formula  space group  system  method  result
YPdAl5  No. 123  -  SCAN  density of states within about 0.4 eV of the Fermi energy 0.299 states/eV per atom
Heusler NbRu2Al  -  vanadium substitutional on Ru, 1/16 substitution  hybrid DFT (HSE06)  density of states within about 0.4 eV of the Fermi energy 0.025 states/eV per atom; DOS spin polarization near EF -3.99 %; total magnetic moment per cell 2.998 Bohr magnetons; max. atomic spin moment ms 2.323 Bohr magnetons
Sr2AuZn4Ge3  C222  -  hybrid DFT (HSE06)  density of states within about 0.4 eV of the Fermi energy 0.245 states/eV per atom
Co6Pt2Ni  C2/m  -  DFT (r2SCAN)  density of states within about 0.4 eV of the Fermi energy 0.866 states/eV per atom; DOS spin polarization near EF -71.82 %; max. atomic spin moment ms 1.952 Bohr magnetons
Ca6As3O2  Fmmm  Sb substituting for As (8-fold site), 1 in 9  DFT (r2SCAN)  density of states within about 0.4 eV of the Fermi energy 0.515 states/eV per atom
V  Pm-3n  neutral O interstitial, 32-atom cell  DFT (r2SCAN)  density of states within about 0.4 eV of the Fermi energy 1.089 states/eV per atom
TiVFeCo  No. 216  -  DFT (PBEsol)  density of states within about 0.4 eV of the Fermi energy 1.087 states/eV per atom; DOS spin polarization near EF 37.88 %; max. atomic spin moment ms 1.040 Bohr magnetons
Ni6Sb  No. 123  Co substitutional on Ni (CoNi) (site 2 of 3), 1/24 substitution  DFT (r2SCAN)  density of states within about 0.4 eV of the Fermi energy 0.945 states/eV per atom; DOS spin polarization near EF -57.26 %; total magnetic moment per cell 13.39 Bohr magnetons; max. atomic spin moment ms 2.124 Bohr magnetons
LaNi4Ge2  I4/mcm  -  DFT (r2SCAN)  density of states within about 0.4 eV of the Fermi energy 0.674 states/eV per atom
In3SbTe2  C2/m  Se substituting for Te, 1 in 10  SOGGA11  density of states within about 0.4 eV of the Fermi energy 0.292 states/eV per atom
AuLi4  No. 87  -  OFR2  density of states within about 0.4 eV of the Fermi energy 0.347 states/eV per atom
LiIrPb2O6  R3  In substituting for Pb (site 2 of 2), 1 in 8  hybrid DFT (HSE06)  density of states within about 0.4 eV of the Fermi energy 0.337 states/eV per atom